Relaxed structures from a DFT study of these cases:
- a 2-atom Re cluster on bare rutile TiO2(110)
- a single Re adatom on bare rutile TiO2(110)
- a 3-atom Re cluster on bare rutile TiO2(110)
- a 4-atom Re cluster on bare rutile TiO2(110)
- a 5-atom Re cluster on bare rutile TiO2(110)
- a 6-atom Re cluster on bare rutile TiO2(110)

They can include metastable forms and reference structures, such as a clean host or a free molecule. Learned potentials proposed many of the starting structures, and made any amorphous part.

A slab (H12O78ReTi36, net moment 0.6 μB), relaxed in r2SCAN+rVV10 with the first 54 atoms held:
127
Lattice="10.9719 0 0 3.3121 10.4601 0 0 0 28.6" pbc="T T F"
H 0.693 0.504 2
H 3.074 2.247 2
H 5.455 3.991 2
H 7.836 5.734 2
H 10.216 7.477 2
H 12.597 9.221 2
H 6.2 1.511 2.433
O 2.484 1.582 2.391
O 4.865 3.325 2.391
H 8.581 3.255 2.433
H 10.962 4.998 2.433
O 7.245 5.068 2.391
H 2.371 6.741 2.433
O 9.626 6.812 2.391
H 4.751 8.485 2.433
O 12.007 8.555 2.391
H 7.132 10.228 2.433
O 3.415 10.298 2.391
O 6.676 0.872 3.001
O 9.057 2.615 3.001
O 11.438 4.358 3.001
O 2.846 6.102 3.001
O 5.227 7.845 3.001
O 7.608 9.588 3.001
Ti 0 0 4.27
Ti 5.486 0 4.27
O 9.032 0.152 4.27
O 4.321 1.591 4.27
Ti 2.381 1.743 4.27
Ti 7.867 1.743 4.27
O 11.413 1.895 4.27
O 6.701 3.335 4.27
Ti 4.761 3.487 4.27
Ti 10.247 3.487 4.27
O 2.821 3.639 4.27
O 9.082 5.078 4.27
Ti 1.656 5.23 4.27
Ti 7.142 5.23 4.27
O 5.202 5.382 4.27
O 11.463 6.822 4.27
Ti 4.037 6.973 4.27
Ti 9.523 6.973 4.27
O 7.583 7.125 4.27
O 2.871 8.565 4.27
Ti 6.417 8.717 4.27
Ti 11.903 8.717 4.27
O 9.964 8.869 4.27
O 5.252 10.308 4.27
O 6.676 0.872 5.538
O 9.057 2.615 5.538
O 11.438 4.358 5.538
O 2.846 6.102 5.538
O 5.227 7.845 5.538
O 7.608 9.588 5.538
O 2.395 1.737 6.315
O 4.775 3.474 6.311
O 7.168 5.215 6.31
O 9.542 6.954 6.31
O 11.924 8.71 6.311
O 3.327 10.455 6.315
O 8.639 0.698 7.546
Ti 1.208 0.862 7.474
Ti 3.592 2.603 7.476
Ti 9.052 2.593 7.542
O 7.123 2.772 7.547
O 2.429 4.185 7.546
Ti 5.965 4.353 7.467
Ti 11.468 4.363 7.541
Ti 8.346 6.097 7.474
O 11.882 6.257 7.546
Ti 10.727 7.841 7.466
Ti 13.113 9.574 7.476
Ti 6.68 0.855 7.602
O 4.743 1.031 7.565
O 11.016 2.447 7.578
O 9.505 4.511 7.595
O 4.804 5.925 7.551
Ti 2.869 6.099 7.602
O 7.191 7.67 7.554
Ti 5.245 7.839 7.644
O 3.288 8 7.565
O 9.576 9.419 7.551
Ti 7.616 9.576 7.644
O 5.67 9.748 7.566
O 7.14 5.227 8.847
O 9.539 6.983 8.847
O 2.393 1.742 8.861
O 4.787 3.475 8.86
O 11.92 8.697 8.86
O 3.322 10.457 8.861
O 5.25 7.835 9.549
O 7.62 9.57 9.549
O 6.692 0.864 9.558
O 9.002 2.552 9.554
O 11.526 4.399 9.552
O 2.858 6.092 9.557
Ti 10.241 3.508 10.506
Ti 2.394 1.751 10.648
Ti 7.156 5.223 10.637
Ti 9.536 6.966 10.637
Ti 3.312 10.458 10.648
Ti 4.792 3.466 10.651
Ti 11.925 8.69 10.651
O 11.418 1.899 10.935
O 9.083 5.088 10.863
O 9.048 0.097 10.973
O 4.294 1.612 10.971
Ti 7.729 1.613 10.955
O 6.72 3.35 11.015
O 2.88 3.614 10.973
Ti 1.83 5.329 10.955
O 5.252 5.331 10.967
O 11.452 6.816 11.015
Ti 4.123 7.008 10.997
O 7.636 7.064 11.006
O 2.87 8.604 10.971
Ti 6.424 8.717 11
O 10.007 8.813 10.967
O 5.22 10.362 10.999
Ti 8.748 10.395 10.996
O 6.635 0.825 12.099
O 2.913 6.134 12.099
O 5.26 7.85 12.103
O 7.603 9.565 12.103
O 8.973 2.349 12.439
O 11.719 4.364 12.43
Re 10.399 3.285 12.927

A slab (H12O78ReTi36, net moment 0.4 μB), relaxed in r2SCAN+rVV10 with the first 54 atoms held:
127
Lattice="10.9719 0 0 3.3121 10.4601 0 0 0 28.6" pbc="T T F"
H 0.693 0.504 2
H 3.074 2.247 2
H 5.455 3.991 2
H 7.836 5.734 2
H 10.216 7.477 2
H 12.597 9.221 2
H 6.2 1.511 2.433
O 2.484 1.582 2.391
O 4.865 3.325 2.391
H 8.581 3.255 2.433
H 10.962 4.998 2.433
O 7.245 5.068 2.391
H 2.371 6.741 2.433
O 9.626 6.812 2.391
H 4.751 8.485 2.433
O 12.007 8.555 2.391
H 7.132 10.228 2.433
O 3.415 10.298 2.391
O 6.676 0.872 3.001
O 9.057 2.615 3.001
O 11.438 4.358 3.001
O 2.846 6.102 3.001
O 5.227 7.845 3.001
O 7.608 9.588 3.001
Ti 0 0 4.27
Ti 5.486 0 4.27
O 9.032 0.152 4.27
O 4.321 1.591 4.27
Ti 2.381 1.743 4.27
Ti 7.867 1.743 4.27
O 11.413 1.895 4.27
O 6.701 3.335 4.27
Ti 4.761 3.487 4.27
Ti 10.247 3.487 4.27
O 2.821 3.639 4.27
O 9.082 5.078 4.27
Ti 1.656 5.23 4.27
Ti 7.142 5.23 4.27
O 5.202 5.382 4.27
O 11.463 6.822 4.27
Ti 4.037 6.973 4.27
Ti 9.523 6.973 4.27
O 7.583 7.125 4.27
O 2.871 8.565 4.27
Ti 6.417 8.717 4.27
Ti 11.903 8.717 4.27
O 9.964 8.869 4.27
O 5.252 10.308 4.27
O 6.676 0.872 5.538
O 9.057 2.615 5.538
O 11.438 4.358 5.538
O 2.846 6.102 5.538
O 5.227 7.845 5.538
O 7.608 9.588 5.538
O 2.397 1.725 6.327
O 4.768 3.448 6.306
O 7.166 5.226 6.298
O 9.539 6.985 6.319
O 11.901 8.707 6.311
O 3.364 10.445 6.315
Ti 5.936 4.35 7.414
Ti 13.138 9.596 7.433
O 8.654 0.708 7.48
Ti 6.718 0.896 7.483
Ti 3.548 2.566 7.545
O 7.128 2.789 7.533
O 4.808 5.93 7.545
Ti 8.359 6.073 7.47
O 7.191 7.668 7.529
Ti 10.75 7.823 7.49
Ti 7.589 9.545 7.536
Ti 1.234 0.891 7.557
O 4.766 1.022 7.605
O 11.022 2.441 7.583
O 2.419 4.172 7.564
O 9.494 4.513 7.579
O 11.876 6.259 7.576
O 3.288 8.002 7.595
O 5.667 9.73 7.567
Ti 9.076 2.604 7.704
Ti 11.46 4.34 7.687
Ti 2.861 6.085 7.665
Ti 5.233 7.831 7.714
O 9.566 9.428 7.661
O 4.76 3.546 8.825
O 10.914 0.031 8.854
O 2.44 1.673 8.893
O 7.143 5.245 8.851
O 9.534 6.94 8.865
O 11.921 8.712 8.859
O 6.895 0.952 9.434
O 2.857 6.042 9.543
O 7.537 9.485 9.517
O 9.062 2.573 9.583
O 11.449 4.324 9.566
O 5.27 7.819 9.581
Ti 9.008 10.307 10.272
Ti 10.863 0.083 10.648
Ti 4.734 3.592 10.597
Ti 7.138 5.264 10.635
Ti 11.939 8.655 10.643
O 4.503 1.611 10.696
Ti 9.544 6.891 10.652
Ti 2.492 1.53 10.857
O 2.822 8.594 10.948
O 9.959 8.816 10.907
O 5.07 10.206 10.916
Ti 7.809 1.78 11.042
O 6.663 3.404 10.979
Ti 10.262 3.429 11.039
Ti 1.678 5.121 11.025
O 9.042 5.086 10.967
O 5.237 5.371 10.966
O 11.422 6.84 11.014
Ti 3.965 6.972 11.004
O 7.633 7.113 11.032
O 8.973 0.069 11.056
O 11.463 1.825 11.054
O 2.894 3.508 11.08
Ti 6.336 8.696 11.079
O 6.406 0.888 12.008
O 9.027 2.587 12.11
O 11.426 4.332 12.106
O 2.83 6.07 12.083
O 5.168 7.803 12.105
Re 4.476 0.484 12.337
O 7.189 9.385 12.84

A slab (H12O78ReTi36, net moment 0.6 μB), relaxed in PBEsol with the first 54 atoms held:
127
Lattice="10.9719 0 0 3.3121 10.4601 0 0 0 28.6" pbc="T T F"
H 0.693 0.504 2
H 3.074 2.247 2
H 5.455 3.991 2
H 7.836 5.734 2
H 10.216 7.477 2
H 12.597 9.221 2
H 6.2 1.511 2.433
O 2.484 1.582 2.391
O 4.865 3.325 2.391
H 8.581 3.255 2.433
H 10.962 4.998 2.433
O 7.245 5.068 2.391
H 2.371 6.741 2.433
O 9.626 6.812 2.391
H 4.751 8.485 2.433
O 12.007 8.555 2.391
H 7.132 10.228 2.433
O 3.415 10.298 2.391
O 6.676 0.872 3.001
O 9.057 2.615 3.001
O 11.438 4.358 3.001
O 2.846 6.102 3.001
O 5.227 7.845 3.001
O 7.608 9.588 3.001
Ti 0 0 4.27
Ti 5.486 0 4.27
O 9.032 0.152 4.27
O 4.321 1.591 4.27
Ti 2.381 1.743 4.27
Ti 7.867 1.743 4.27
O 11.413 1.895 4.27
O 6.701 3.335 4.27
Ti 4.761 3.487 4.27
Ti 10.247 3.487 4.27
O 2.821 3.639 4.27
O 9.082 5.078 4.27
Ti 1.656 5.23 4.27
Ti 7.142 5.23 4.27
O 5.202 5.382 4.27
O 11.463 6.822 4.27
Ti 4.037 6.973 4.27
Ti 9.523 6.973 4.27
O 7.583 7.125 4.27
O 2.871 8.565 4.27
Ti 6.417 8.717 4.27
Ti 11.903 8.717 4.27
O 9.964 8.869 4.27
O 5.252 10.308 4.27
O 6.676 0.872 5.538
O 9.057 2.615 5.538
O 11.438 4.358 5.538
O 2.846 6.102 5.538
O 5.227 7.845 5.538
O 7.608 9.588 5.538
O 2.398 1.735 6.319
O 4.775 3.473 6.315
O 7.171 5.216 6.314
O 9.542 6.952 6.314
O 11.926 8.711 6.315
O 3.329 10.452 6.32
O 8.639 0.699 7.546
Ti 1.209 0.863 7.476
Ti 3.591 2.604 7.481
Ti 9.052 2.593 7.544
O 7.124 2.771 7.548
O 2.429 4.185 7.546
Ti 5.967 4.353 7.467
Ti 11.468 4.363 7.544
Ti 8.348 6.097 7.48
O 11.883 6.256 7.547
Ti 10.73 7.84 7.467
Ti 13.115 9.577 7.481
Ti 6.678 0.853 7.597
O 4.743 1.03 7.57
O 11.016 2.447 7.577
O 9.505 4.511 7.603
O 4.804 5.925 7.551
Ti 2.872 6.101 7.597
O 7.191 7.67 7.556
Ti 5.246 7.84 7.648
O 3.289 8 7.57
O 9.576 9.419 7.551
Ti 7.616 9.575 7.647
O 5.671 9.747 7.571
O 7.138 5.227 8.848
O 9.539 6.986 8.848
O 0.012 -0.001 8.862
O 2.39 1.741 8.862
O 4.79 3.474 8.859
O 11.92 8.695 8.859
O 7.622 9.567 9.55
O 6.693 0.861 9.552
O 9 2.545 9.552
O 11.533 4.399 9.55
O 2.861 6.089 9.552
O 5.252 7.832 9.55
Ti 10.233 3.517 10.495
Ti 7.156 5.226 10.639
Ti 9.534 6.967 10.639
Ti 0.003 0.006 10.653
Ti 2.386 1.75 10.653
Ti 4.796 3.458 10.651
Ti 11.931 8.683 10.651
Ti 7.723 1.604 10.944
O 9.081 5.091 10.865
Ti 1.84 5.331 10.944
O 9.047 0.088 10.975
O 4.297 1.61 10.972
O 11.422 1.893 10.961
O 6.722 3.348 11.015
O 2.889 3.612 10.976
O 5.253 5.325 10.975
O 11.454 6.814 11.015
Ti 4.128 7.009 10.997
O 7.637 7.062 11.015
O 2.871 8.601 10.972
Ti 6.421 8.722 11
O 10.013 8.811 10.975
O 5.226 10.356 11.01
Ti 8.746 10.391 10.997
O 6.634 0.821 12.096
O 2.917 6.134 12.095
O 5.263 7.847 12.103
O 7.605 9.562 12.103
O 8.984 2.33 12.428
O 11.736 4.348 12.422
Re 10.42 3.258 12.888

A slab (H12O78ReTi36), relaxed in rev-vdW-DF2 with the first 54 atoms held:
127
Lattice="10.9719 0 0 3.3121 10.4601 0 0 0 28.6" pbc="T T F"
H 0.693 0.504 2
H 3.074 2.247 2
H 5.455 3.991 2
H 7.836 5.734 2
H 10.216 7.477 2
H 12.597 9.221 2
H 6.2 1.511 2.433
O 2.484 1.582 2.391
O 4.865 3.325 2.391
H 8.581 3.255 2.433
H 10.962 4.998 2.433
O 7.245 5.068 2.391
H 2.371 6.741 2.433
O 9.626 6.812 2.391
H 4.751 8.485 2.433
O 12.007 8.555 2.391
H 7.132 10.228 2.433
O 3.415 10.298 2.391
O 6.676 0.872 3.001
O 9.057 2.615 3.001
O 11.438 4.358 3.001
O 2.846 6.102 3.001
O 5.227 7.845 3.001
O 7.608 9.588 3.001
Ti 0 0 4.27
Ti 5.486 0 4.27
O 9.032 0.152 4.27
O 4.321 1.591 4.27
Ti 2.381 1.743 4.27
Ti 7.867 1.743 4.27
O 11.413 1.895 4.27
O 6.701 3.335 4.27
Ti 4.761 3.487 4.27
Ti 10.247 3.487 4.27
O 2.821 3.639 4.27
O 9.082 5.078 4.27
Ti 1.656 5.23 4.27
Ti 7.142 5.23 4.27
O 5.202 5.382 4.27
O 11.463 6.822 4.27
Ti 4.037 6.973 4.27
Ti 9.523 6.973 4.27
O 7.583 7.125 4.27
O 2.871 8.565 4.27
Ti 6.417 8.717 4.27
Ti 11.903 8.717 4.27
O 9.964 8.869 4.27
O 5.252 10.308 4.27
O 6.676 0.872 5.538
O 9.057 2.615 5.538
O 11.438 4.358 5.538
O 2.846 6.102 5.538
O 5.227 7.845 5.538
O 7.608 9.588 5.538
O 2.401 1.729 6.319
O 4.784 3.472 6.318
O 7.167 5.214 6.318
O 9.545 6.956 6.318
O 11.926 8.703 6.318
O 3.335 10.448 6.319
Ti 1.214 0.858 7.493
Ti 3.59 2.605 7.491
Ti 5.971 4.352 7.491
Ti 8.348 6.098 7.493
Ti 10.731 7.837 7.491
Ti 13.115 9.579 7.491
O 8.644 0.695 7.562
Ti 6.684 0.855 7.644
O 4.749 1.029 7.591
O 11.023 2.438 7.595
Ti 9.062 2.597 7.633
O 7.123 2.771 7.579
O 2.432 4.18 7.562
Ti 11.462 4.354 7.632
O 9.504 4.513 7.61
O 4.806 5.921 7.573
Ti 2.869 6.096 7.644
O 11.883 6.257 7.578
O 7.193 7.668 7.574
O 3.288 7.995 7.59
O 9.579 9.416 7.573
O 5.674 9.743 7.591
Ti 5.245 7.836 7.701
Ti 7.621 9.575 7.701
O 2.413 1.729 8.873
O 4.777 3.479 8.885
O 7.139 5.231 8.872
O 9.536 6.986 8.872
O 11.919 8.71 8.885
O 3.329 10.434 8.873
O 6.708 0.861 9.585
O 9.019 2.554 9.589
O 11.518 4.384 9.589
O 2.857 6.076 9.585
O 5.254 7.83 9.588
O 7.624 9.566 9.588
Ti 2.39 1.728 10.68
Ti 4.781 3.473 10.687
Ti 10.268 3.471 10.705
Ti 7.171 5.217 10.679
Ti 9.538 6.95 10.679
Ti 11.922 8.702 10.687
Ti 3.336 10.455 10.68
O 11.456 1.848 10.897
O 9.079 5.095 10.885
O 9.075 0.108 11.037
O 4.315 1.614 11.004
Ti 7.758 1.634 10.995
O 6.702 3.349 11.028
O 2.862 3.593 11.037
Ti 1.804 5.308 10.995
O 5.248 5.329 11.013
O 11.46 6.834 11.028
O 2.863 8.585 11.003
O 10.012 8.817 11.013
Ti 4.109 6.997 11.06
O 7.636 7.065 11.066
Ti 6.438 8.701 11.075
O 5.24 10.336 11.056
Ti 8.765 10.406 11.059
O 6.655 0.829 12.15
O 2.905 6.117 12.15
O 5.257 7.839 12.171
O 7.616 9.566 12.171
O 8.914 2.481 12.441
O 11.618 4.461 12.441
Re 10.267 3.471 13.062

A slab (H12O78Re2Ti36), relaxed in r2SCAN+rVV10 with the first 54 atoms held:
128
Lattice="10.9719 0 0 3.3121 10.4601 0 0 0 28.6" pbc="T T F"
H 0.693 0.504 2
H 3.074 2.247 2
H 5.455 3.991 2
H 7.836 5.734 2
H 10.216 7.477 2
H 12.597 9.221 2
H 6.2 1.511 2.433
O 2.484 1.582 2.391
O 4.865 3.325 2.391
H 8.581 3.255 2.433
H 10.962 4.998 2.433
O 7.245 5.068 2.391
H 2.371 6.741 2.433
O 9.626 6.812 2.391
H 4.751 8.485 2.433
O 12.007 8.555 2.391
H 7.132 10.228 2.433
O 3.415 10.298 2.391
O 6.676 0.872 3.001
O 9.057 2.615 3.001
O 11.438 4.358 3.001
O 2.846 6.102 3.001
O 5.227 7.845 3.001
O 7.608 9.588 3.001
Ti 0 0 4.27
Ti 5.486 0 4.27
O 9.032 0.152 4.27
O 4.321 1.591 4.27
Ti 2.381 1.743 4.27
Ti 7.867 1.743 4.27
O 11.413 1.895 4.27
O 6.701 3.335 4.27
Ti 4.761 3.487 4.27
Ti 10.247 3.487 4.27
O 2.821 3.639 4.27
O 9.082 5.078 4.27
Ti 1.656 5.23 4.27
Ti 7.142 5.23 4.27
O 5.202 5.382 4.27
O 11.463 6.822 4.27
Ti 4.037 6.973 4.27
Ti 9.523 6.973 4.27
O 7.583 7.125 4.27
O 2.871 8.565 4.27
Ti 6.417 8.717 4.27
Ti 11.903 8.717 4.27
O 9.964 8.869 4.27
O 5.252 10.308 4.27
O 6.676 0.872 5.538
O 9.057 2.615 5.538
O 11.438 4.358 5.538
O 2.846 6.102 5.538
O 5.227 7.845 5.538
O 7.608 9.588 5.538
O 2.398 1.731 6.3
O 4.787 3.479 6.288
O 7.184 5.234 6.298
O 9.524 6.947 6.299
O 11.92 8.702 6.288
O 3.335 10.451 6.3
Ti 3.632 2.631 7.433
Ti 13.078 9.548 7.433
O 8.636 0.694 7.532
Ti 1.215 0.856 7.46
O 4.747 1.032 7.544
O 11.025 2.435 7.53
O 2.436 4.187 7.531
Ti 6.05 4.404 7.474
Ti 10.657 7.778 7.475
O 3.287 7.996 7.544
O 5.669 9.75 7.541
Ti 9.07 2.591 7.595
O 7.132 2.755 7.565
Ti 11.468 4.347 7.594
O 9.518 4.494 7.587
O 4.798 5.94 7.55
O 11.897 6.244 7.565
O 7.178 7.69 7.572
Ti 5.234 7.827 7.6
O 9.564 9.43 7.55
Ti 7.634 9.585 7.599
Ti 6.694 0.863 7.714
Ti 2.861 6.09 7.715
Ti 8.355 6.088 7.674
O 4.743 3.457 8.83
O 7.117 5.194 8.809
O 9.579 6.998 8.81
O 11.951 8.736 8.83
O 2.391 1.734 8.854
O 3.331 10.457 8.854
O 9.101 2.51 9.512
O 11.536 4.292 9.512
O 5.169 7.882 9.51
O 7.601 9.663 9.51
O 6.694 0.856 9.576
O 2.867 6.088 9.576
Ti 2.415 1.746 10.637
Ti 4.748 3.452 10.617
O 9.108 5.056 10.569
O 7.593 7.125 10.573
Ti 11.954 8.729 10.617
Ti 3.312 10.437 10.637
Ti 10.345 3.367 10.716
Ti 6.357 8.813 10.724
O 6.594 3.269 10.928
Ti 7.098 5.174 10.857
O 5.131 5.265 10.938
O 11.57 6.913 10.929
Ti 9.602 7.008 10.857
O 10.109 8.91 10.938
O 9.117 0.156 11.025
O 4.272 1.563 11.017
Ti 7.861 1.762 11.041
O 11.461 1.842 11.024
O 2.804 3.568 11.025
Ti 12.624 5.251 11.041
Ti 4.074 6.928 11.04
O 2.926 8.612 11.018
O 5.239 10.338 11.02
Ti 8.844 10.42 11.04
O 8.99 2.899 12.041
O 11.199 4.516 12.041
O 5.5 7.664 12.041
O 7.71 9.283 12.04
O 6.693 0.862 12.115
O 2.863 6.092 12.115
Re 9.04 5.148 12.512
Re 7.662 7.03 12.515

A slab (H12O78Re2Ti36, net moment 2 μB), relaxed in r2SCAN+rVV10 with the first 54 atoms held:
128
Lattice="10.9719 0 0 3.3121 10.4601 0 0 0 28.6" pbc="T T F"
H 0.693 0.504 2
H 3.074 2.247 2
H 5.455 3.991 2
H 7.836 5.734 2
H 10.216 7.477 2
H 12.597 9.221 2
H 6.2 1.511 2.433
O 2.484 1.582 2.391
O 4.865 3.325 2.391
H 8.581 3.255 2.433
H 10.962 4.998 2.433
O 7.245 5.068 2.391
H 2.371 6.741 2.433
O 9.626 6.812 2.391
H 4.751 8.485 2.433
O 12.007 8.555 2.391
H 7.132 10.228 2.433
O 3.415 10.298 2.391
O 6.676 0.872 3.001
O 9.057 2.615 3.001
O 11.438 4.358 3.001
O 2.846 6.102 3.001
O 5.227 7.845 3.001
O 7.608 9.588 3.001
Ti 0 0 4.27
Ti 5.486 0 4.27
O 9.032 0.152 4.27
O 4.321 1.591 4.27
Ti 2.381 1.743 4.27
Ti 7.867 1.743 4.27
O 11.413 1.895 4.27
O 6.701 3.335 4.27
Ti 4.761 3.487 4.27
Ti 10.247 3.487 4.27
O 2.821 3.639 4.27
O 9.082 5.078 4.27
Ti 1.656 5.23 4.27
Ti 7.142 5.23 4.27
O 5.202 5.382 4.27
O 11.463 6.822 4.27
Ti 4.037 6.973 4.27
Ti 9.523 6.973 4.27
O 7.583 7.125 4.27
O 2.871 8.565 4.27
Ti 6.417 8.717 4.27
Ti 11.903 8.717 4.27
O 9.964 8.869 4.27
O 5.252 10.308 4.27
O 6.676 0.872 5.538
O 9.057 2.615 5.538
O 11.438 4.358 5.538
O 2.846 6.102 5.538
O 5.227 7.845 5.538
O 7.608 9.588 5.538
O 2.413 1.727 6.304
O 4.796 3.457 6.285
O 7.176 5.204 6.254
O 9.563 6.946 6.282
O 11.927 8.693 6.305
O 3.338 10.441 6.309
Ti 3.659 2.622 7.434
Ti 10.699 7.771 7.437
O 8.653 0.684 7.55
Ti 1.247 0.843 7.453
O 11.031 2.426 7.549
O 2.442 4.183 7.532
Ti 6.045 4.385 7.525
O 4.804 5.933 7.529
Ti 8.306 6.039 7.534
O 7.19 7.68 7.53
O 9.57 9.406 7.532
Ti 13.111 9.546 7.452
O 4.751 1.018 7.592
O 7.134 2.747 7.602
O 9.525 4.497 7.603
Ti 2.878 6.063 7.607
O 11.893 6.246 7.593
O 3.29 7.997 7.571
Ti 7.657 9.553 7.606
O 5.678 9.747 7.57
Ti 6.712 0.853 7.676
Ti 9.091 2.587 7.665
Ti 11.463 4.321 7.676
Ti 5.254 7.819 7.666
O 2.388 1.733 8.855
O 4.736 3.497 8.858
O 7.139 5.243 8.886
O 9.54 7.015 8.861
O 11.929 8.718 8.857
O 3.335 10.446 8.854
O 6.734 0.778 9.55
O 11.524 4.284 9.55
O 2.92 6.055 9.536
O 5.266 7.806 9.526
O 7.643 9.514 9.535
O 9.097 2.574 9.55
Ti 2.418 1.715 10.626
Ti 4.748 3.468 10.633
Ti 9.56 6.993 10.638
Ti 11.935 8.683 10.627
Ti 3.363 10.407 10.626
Ti 7.412 4.876 10.706
O 4.322 1.59 10.944
O 6.644 3.185 10.877
O 9.256 5.098 10.876
O 11.478 6.83 10.946
Ti 3.986 6.926 10.909
Ti 6.491 8.762 10.908
O 9.127 0.069 11.019
Ti 7.934 1.644 11.008
O 11.478 1.791 11.018
Ti 10.335 3.403 11.007
O 2.865 3.548 11.004
Ti 1.662 5.189 11.009
O 2.897 8.557 10.959
O 10.052 8.811 11.005
O 5.267 10.293 10.958
Ti 8.849 10.453 11.009
O 5.293 5.286 11.094
O 7.661 7.02 11.095
O 6.719 0.823 12.1
O 9.028 2.67 12.077
O 11.485 4.313 12.1
O 2.887 6.076 12.061
O 5.303 7.757 12.104
O 7.634 9.552 12.061
Re 6.476 6.154 12.66
Re 7.323 4.998 14.25

A slab (H12O78Re2Ti36), relaxed in r2SCAN+rVV10 with the first 54 atoms held:
128
Lattice="10.9719 0 0 3.3121 10.4601 0 0 0 28.6" pbc="T T F"
H 0.693 0.504 2
H 3.074 2.247 2
H 5.455 3.991 2
H 7.836 5.734 2
H 10.216 7.477 2
H 12.597 9.221 2
H 6.2 1.511 2.433
O 2.484 1.582 2.391
O 4.865 3.325 2.391
H 8.581 3.255 2.433
H 10.962 4.998 2.433
O 7.245 5.068 2.391
H 2.371 6.741 2.433
O 9.626 6.812 2.391
H 4.751 8.485 2.433
O 12.007 8.555 2.391
H 7.132 10.228 2.433
O 3.415 10.298 2.391
O 6.676 0.872 3.001
O 9.057 2.615 3.001
O 11.438 4.358 3.001
O 2.846 6.102 3.001
O 5.227 7.845 3.001
O 7.608 9.588 3.001
Ti 0 0 4.27
Ti 5.486 0 4.27
O 9.032 0.152 4.27
O 4.321 1.591 4.27
Ti 2.381 1.743 4.27
Ti 7.867 1.743 4.27
O 11.413 1.895 4.27
O 6.701 3.335 4.27
Ti 4.761 3.487 4.27
Ti 10.247 3.487 4.27
O 2.821 3.639 4.27
O 9.082 5.078 4.27
Ti 1.656 5.23 4.27
Ti 7.142 5.23 4.27
O 5.202 5.382 4.27
O 11.463 6.822 4.27
Ti 4.037 6.973 4.27
Ti 9.523 6.973 4.27
O 7.583 7.125 4.27
O 2.871 8.565 4.27
Ti 6.417 8.717 4.27
Ti 11.903 8.717 4.27
O 9.964 8.869 4.27
O 5.252 10.308 4.27
O 6.676 0.872 5.538
O 9.057 2.615 5.538
O 11.438 4.358 5.538
O 2.846 6.102 5.538
O 5.227 7.845 5.538
O 7.608 9.588 5.538
O 0.038 0.007 6.298
O 2.381 1.721 6.298
O 4.778 3.473 6.288
O 7.165 5.22 6.3
O 9.541 6.96 6.3
O 11.928 8.708 6.288
Ti 5.922 4.338 7.432
Ti 10.768 7.865 7.432
Ti 3.506 2.559 7.477
O 7.116 2.767 7.543
O 9.501 4.518 7.538
O 4.804 5.925 7.53
Ti 8.323 6.132 7.462
O 11.89 6.262 7.542
O 7.196 7.665 7.524
O 9.578 9.419 7.531
Ti 13.174 9.656 7.477
O 8.628 0.713 7.551
O 4.755 1.014 7.563
O 11.007 2.462 7.577
Ti 9.034 2.635 7.595
O 2.421 4.2 7.552
Ti 11.44 4.369 7.598
Ti 5.207 7.852 7.596
O 3.3 7.986 7.562
Ti 7.624 9.601 7.599
O 5.688 9.726 7.584
Ti 1.187 0.892 7.668
Ti 6.694 0.854 7.712
Ti 2.861 6.084 7.711
O 2.435 1.769 8.808
O 4.81 3.506 8.83
O 11.884 8.687 8.831
O 14.257 10.426 8.809
O 7.161 5.228 8.853
O 9.532 6.963 8.853
O 8.992 2.658 9.513
O 11.429 4.437 9.513
O 5.272 7.742 9.507
O 7.703 9.522 9.51
O 6.693 0.858 9.576
O 2.868 6.089 9.575
O 11.421 1.895 10.573
Ti 4.811 3.5 10.617
Ti 7.142 5.208 10.637
Ti 9.555 6.975 10.637
Ti 11.886 8.682 10.618
O 5.276 10.287 10.568
Ti 10.18 3.579 10.725
Ti 6.506 8.594 10.722
O 8.96 0.037 10.936
O 4.425 1.684 10.927
Ti 2.459 1.779 10.854
O 2.964 3.681 10.933
O 2.761 8.501 10.931
Ti 14.239 10.403 10.855
Ti 5.48 0.019 11.038
Ti 7.901 1.696 11.04
O 6.753 3.383 11.019
O 9.068 5.109 11.024
Ti 1.692 5.185 11.04
O 5.284 5.388 11.021
O 11.411 6.794 11.02
Ti 4.021 6.985 11.035
O 7.629 7.072 11.025
O 9.944 8.798 11.025
O 9.327 2.434 12.043
O 11.54 4.053 12.044
O 5.157 8.129 12.038
O 7.366 9.749 12.041
O 6.69 0.86 12.113
O 2.859 6.091 12.113
Re 11.493 1.798 12.517
Re 5.211 10.377 12.511
